crystal	symmetry	case	functional	remark	result
monoclinic HfO2	-	hafnium monovacancy, net magnetization 0 μB (q = -2), 1 μB (q = -3), metastable geometry for q = -2	hybrid DFT (HSE06)	one charge is never the lowest (negative U); such values missed their lab check	Franck–Condon shift d_FC in charge state -3, from the geometry of charge state -2 4.53 eV
beta-Si3N4	P63/m	O on N's site, on the N site with 3 Si neighbours at a mean 1.74 Å, net spin 1 μB at charge -2 and 0 μB at charge -3, in a metastable form at charge -3	HISS	it has rearranged away from the named sites; one charge is never the lowest (negative U); such values missed their lab check	Franck–Condon shift d_FC in charge state -2, from the geometry of charge state -3 1.23 eV; mean number of phonons emitted (Huang–Rhys factor) on relaxing in charge state -2 from the charge -3 geometry 22; effective mode energy in charge state -2, one-dimensional -2/-3 configuration coordinate 51 meV; Franck–Condon shift d_FC in charge state -3, from the geometry of charge state -2 1.26 eV; mean number of phonons emitted (Huang–Rhys factor) on relaxing in charge state -3 from the charge -2 geometry 20; effective mode energy in charge state -3, one-dimensional -2/-3 configuration coordinate 59 meV